First-principles data

crystal  symmetry  method  remark  ω_max(Γ) [cm⁻¹]
hcp Rh  P6_3/mmc, #194  GGA-PBE  without LO-TO splitting  237
SnTiPb2O6  P4/mmm, #123  GGA-PBEsol  without LO-TO splitting  745